According to r2SCAN+rVV10, B₂HoNi₅ (Immm, No. 71) (remark: 4f moments left out) has a total magnetic moment per atom of 0.00 μB per atom.

At the DFT-r2SCAN level, AcNiZn₂ (Pnma, No. 62) shows an intermediate principal plasma energy normalized to the largest of 0.85, a solar absorption efficiency of a flat surface of 37 %, a visible light transmittance of a film 10 nm thick of 24 %, a Q_LSP (−ε′/ε″) at 300 nm of 0.343, a power reflection coefficient at 300 nm of 45 % and a difference in %R between polarizations (λ = 300 nm) of 6 points.

According to DFT-r2SCAN, Cs₃O₈S₂Tl (P3̄m1, No. 164) has an atomic volume of 20.0 Å3/atom.

At the DFT-HSE06 level, AsSc₃Te₃ (P2₁/m, No. 11) shows a total magnetic moment per atom of 0.00 μB per atom.

At the Boltzmann equation in r2SCAN+U level, monoclinic NaNiO₂ (remark: without scattering by spins) shows a r2SCAN+U Boltzmann-transport phonon thermal conductivity anisotropy factor (highest/lowest direction) at T = 300 K of 3.62, a smallest principal value of the lattice thermal conductivity tensor at 300 K from the Boltzmann transport equation with r²SCAN+U of 8.35 W m⁻¹ K⁻¹ and an average κ_lat (r2SCAN+U, 300 K) of 17.29 W m⁻¹ K⁻¹.

At the DFT-r2SCAN level, Zr3V3N (Fd-3m) shows a crystal density of 6.48 g/cm^3, a signed distance to the hull of all other phases (positive above) of 16 meV atom⁻¹, a cohesive energy of the solid of 5.70 eV per atom and a total DOS at the Fermi energy of 0.81 per eV per atom.

According to r2SCAN+U, B₃NaNiO₇ (Cmme, No. 67) has a maximum zone-center phonon frequency without the nonanalytic correction of 1237 cm-1, a fraction of the total IR intensity in the strongest line of 19 %, an I_IR of the most intense line of 2487 km/mol per formula unit and a volume-normalized sum of all IR mode intensities of 129.64 km/mol per Å³.

At the r2SCAN with spin-orbit coupling level, SC16 AsGa shows a signed inversion gap at the r2SCAN level (positive if normal, negative if inverted) of -0.29 eV.